DFT results

formula & system & theory & remark & result \\
\hline
α-cristobalite SiO2(101) with 4.9 single silanols per nm² & etch step (*O)3SiBr + HF(g) → (*O)3SiF + HBr(g) (HF replacing Br), 1.63 nm² cell & HSE06-D3(BJ)//r2SCAN+rVV10 with a ωB97M-V cluster correction & not checked against measurements & adsorption energy ΔE$_{ads}$ of the unreacted species (more negative = more strongly bound) -0.52 eV; reaction energy from separated reactants to separated products -0.52 eV; energy change on forming the adsorbed products from the separated reactants -0.82 eV; desorption energy of the gas-phase product 0.31 eV \\
clean Ge(100) surface in the p(2×2) buckled-dimer reconstruction & etch step CH3F(g) → CH3 (on 1 Ge) + F (on 1 Ge) (CH3F breaking its C-F bond), 1.28 nm² cell & HSE06-D3(BJ)//r2SCAN+rVV10 & not checked against measurements & adsorption energy E$_{ads}$ prior to reaction, with negative values for exothermic adsorption -0.35 eV; reaction energy from the separated reactants to the product -2.14 eV \\
slab of Si(110) whose top-layer atoms are each capped with one H & etch step (*Si)(*SiH)2SiH + NH3(g) → (*SiH)2SiH(NH2) + *SiH (NH3 breaking the Si-Si back bond), 1.25 nm² cell & HSE06-D3(BJ)//r2SCAN+rVV10 & not checked against measurements & adsorption energy ΔE$_{ads}$ of the unreacted species (more negative = more strongly bound) -0.14 eV; reaction energy from separated reactants to product 0.32 eV; reaction energy at the most favourable site found (product relative to separated reactants) 0.28 eV \\
H-terminated Si$_{0.5}$Ge$_{0.5}$(100)-(2×1) with one H per dimer atom & etch step (*Si)Ge(OH)3 + H2O(g) → *SiH + Ge(OH)4(g) (H2O breaking the last Ge-Si back bond; once the site has reacted with 2 H2O), at the Ge that starts bonded to O at 1.78, O at 1.79, O at 1.80 and Si at 2.39 Å, whose 2.39 Å bond breaks, 1.22 nm² cell & HSE06-D3(BJ)//r2SCAN+rVV10 & not checked against measurements; one random arrangement of the alloy & adsorption energy ΔE$_{ads}$ of the unreacted species (more negative = more strongly bound) -0.43 eV \\